First-principles data

Calculations on the fluorine–silicon complex (F_i–Si_Hf) in monoclinic hafnium oxide (P21/c) (defect charge of -1) with DFT (r2SCAN) (remark: such values missed their lab check, which had only other elements) yield a Hf 4f binding energy shift from the defect-free crystal in the initial-state approximation, for one atom 3.4 Å from the defect centre (lower value of 2 site types at this distance) of -0.29 eV, an initial-state ΔEB(Hf 4f) w.r.t. perfect crystal (one atom at r = 3.4 Å from defect center, higher-valued of 2 site types at this r) of 0.12 eV, a Hf 4f ΔBE (initial state, defective minus perfect crystal, 2-atom average at 3.5 Å from the defect center) of -0.34 eV and an initial-state Hf 4f core-level binding energy shift relative to the pristine crystal for an atom 3.7 Å from the defect center of -0.34 eV.
With PBEsol + a Boltzmann-Landauer line model, we obtain for a polycrystalline bcc W interconnect line with a 1 nm nonconducting liner (trench twice as deep as wide, 295 K, diffuse walls, grain length a third of the conductor's width) (remark: not checked against measurements; some of the line model's inputs missed their lab checks) a resistance per length, 12 nm wide trench of 2280 Ω/μm.
With B3LYP-D4/C-PCM, we obtain for the aqueous reaction of HF2⁻ with [Ga(OH)3-OSi(OH)3]⁻ (a cluster representing a silicate of Ga) that breaks the Ga–O bond (1 M etchant, 3 more waters treated explicitly, bond from the metal to the incoming group forms first) (remark: this method missed its lab check; continuum solvation is poor at so high a charge; the metal has fewer neighbors than in many solids, so may react far more easily than its film; the metal may hold too few waters; ωB97M-V's barriers on metals are below measured ones; forms with a further bridge, which can be much lower, were left out) an increase in Gibbs energy at 25 °C across the pair of points setting the barrier in ωB97M-V of 45.2 kJ/mol.
With PBEsol on r2SCAN geometries, we obtain for an extra Cu atom in hydrogenated amorphous silicon carbide (SiC:H) with 42% H (Fermi level at mid-gap) (remark: not checked against measurements; the glass is a bond-switching model; no lower charge was tried) a lowest-energy charge state of -1 e.
With RPBE//rev-vdW-DF2, we obtain for the net ALD reaction NbBr5(g) + 13/12 Si3H8(g) → NbSi2(s) + 13/3 H2(g) + 5/4 SiBr4(g) (remark: this method missed its lab check, putting depositions too far uphill) a reaction energy (electronic) of -1.68 eV, a ΔrG at 200 °C, pi = 1 bar for every gas of -3.35 eV, a ΔrG at 300 °C, pi = 1 bar for every gas of -3.66 eV and a ΔrG at 400 °C, pi = 1 bar for every gas of -3.97 eV.
With ωB97M-V//r2SCAN+rVV10, we obtain for the reaction Sn(CH3)2* + F* + CH4(g) → Sn(CH3)3* + HF(g) at a top Sn atom (originally bonded to 6 F) on SnF4(001) (1.65 nm² cell) (remark: not checked against measurements; a state may be metastable) a reaction energy ΔE for taking up the ligand of 1.71 eV.
Calculations on Hf0.5Zr0.5O2 in the polar orthorhombic Pca2_1 structure with Ca replacing 3.12% of the cations and O vacancies on 1.56% (compensating) and 3.12% (uncompensated) of the O sites (unstressed, one Zr16Hf15CaO61 special quasi-random structure, single-domain, long axis labelled 1, positive 3 along the polarization relative to the fluorite parent phase) with DFT (r2SCAN) (remark: not checked against measurements) yield a stiffness tensor element c44 of 82 GPa, a stiffness tensor element c55 of 78 GPa and a stiffness tensor element c66 of 112 GPa.
Calculations on LuOs2 (P63/mmc) (orientation-averaged, single crystal, diffuse surface scattering (p = 0)) with PBEsol + a Boltzmann size-effect model (remark: not checked against measurements; its bulk resistivity comes from a calculation that missed its lab check; the mean free path is too short for Boltzmann transport to be reliable) yield a film resistivity ρ at t = 5 nm, T = 295 K of 86.6 μΩ·cm, a film resistivity ρ at t = 10 nm, T = 295 K of 79.9 μΩ·cm, a film resistivity ρ at t = 20 nm, T = 295 K of 76.7 μΩ·cm and a film resistivity ρ at t = 50 nm, T = 295 K of 75.0 μΩ·cm.